rhombohedral Sb2Se2Te (R-3m), +1% strain applied along the [0001] axis by r2SCAN+D3(BJ) -> strain energy 0.260 meV/atom, uniaxial normal stress (compression negative) 0.302 GPa
trigonal W2VS4Se2 (P3m1), non-spin-polarized by r2SCAN+D3(BJ) -> calculated band gap 0.00 eV